According to vdW-DF3-opt2, Cu4La3Ru2(010) in C2/m, no. 12 (6.3 Å thick film) has a DOS within ~0.2 eV of EF of 0.631 states/eV per atom. At the MVS level, a slab model of the (001) surface of Cu4La3Pt2 (approximately 8 Å in thickness, {10-11}-oriented in the parent hexagonal frame, nickel in place of the outermost copper) shows a DOS within ~0.2 eV of EF of 0.445 states/eV per atom. At the PBEsol level, the (100) surface of Mg2LaInSi in I4mm (4.4 Å film) shows a DOS within ~0.2 eV of EF of 0.618 states/eV per atom. At the r2SCAN level, As2Pd7Sc(100) in I4/mmm, no. 139 (4.0 Å thick film) shows a DOS within ~0.2 eV of EF of 0.510 states/eV per atom. According to PBEsol, a slab model of the (0001) surface of Cu2Sn3 (about 8 Å thick, with nickel in place of the outermost copper) (remark: doubtful) has a DOS within ~0.2 eV of EF of 0.635 states/eV per atom. According to r2SCAN+rVV10, Ag2AuIn in P-3m1, no. 164 has a DOS within ~0.2 eV of EF of 0.281 states/eV per atom and a ⟨vF⟩ of 10.93 10⁵ m/s. At the HSE06 level, HfMn2Ti3(110) in P4/mmm, no. 123 (8.5 Å thick film) shows a DOS within ~0.2 eV of EF of 0.631 states/eV per atom. At the vdW-DF3-opt1 level, Cu2Ga2MgSc(11-20) in P-3m1, no. 164 (8.5 Å thick film) shows a DOS within ~0.2 eV of EF of 0.526 states/eV per atom.